DFT results

Crystal & Space group & Functional & Result \\
\hline
tetragonal GaLi2S4Tl & I-4 & PET-OMAD-S+D3(BJ) (machine-learned potential) & formation energy -0.93 eV atom⁻¹ \\
Sr2N2H & C2/c & r²SCAN & lowest zone-centre optic mode frequency (negative when imaginary) 95.31 cm^-1 \\